crystal, case, functional, remark, ¹H Fermi contact hyperfine coupling [MHz], principal value of A(¹H) with the smallest magnitude [MHz], principal value of A(¹H) with the second-largest magnitude [MHz], principal ¹H hyperfine coupling constant of greatest magnitude [MHz]
a-InGaZnO₄ at a low density of 5.53 g/cm³, "H atom (neighbours Zn at 1.78 Å (which has 4 O), In at 2.15 Å (6 O); nearest O at 2.10 and 2.46 Å) at interstitial H (charge 0; as H on metal; nearest metals Zn at 1.8 Å, In at 2.2 Å, In at 3.0 Å, Zn at 3.1 Å and Zn at 3.3 Å)", HSE06 on r2SCAN geometries, a learned potential made the glass; the structure isn't a minimum in HSE06; this form is never the stable one in HSE06, 869, 864, 870, 874